Simulation summary

Calculations on NiSi<sub>3</sub>P<sub>4</sub> (I-42m, no. 121) with HSE06 yield a strongest IR peak position in HSE06 of 517 cm-1, a maximum IR mode intensity calculated with HSE06 of 939 km/mol per formula unit, a total IR intensity per unit volume (HSE06) of 17.68 km/mol per Å³, a fraction of the total IR intensity in the strongest line (HSE06) of 39 % and a frequency of the highest optical mode at Γ calculated with the HSE06 hybrid functional, neglecting LO–TO splitting of 524 cm-1.
Calculations on ZrVO<sub>4</sub> (P2/c, no. 13) with HSE06 (remark: with a line 84% as strong at 443 cm⁻¹) yield a strongest IR peak position in HSE06 of 612 cm-1.
With HSE06, we obtain for ordered Sr<sub>0.5</sub>Ca<sub>0.5</sub>F<sub>2</sub> (Cmc2<sub>1</sub>, no. 36) (remark: with a line 80% as strong at 296 cm⁻¹) a strongest IR peak position in HSE06 of 238 cm-1.
Calculations on AgInGeS4 (I-4) with HSE06 (remark: with a line 83% as strong at 306 cm⁻¹) yield a strongest IR peak position in HSE06 of 378 cm-1.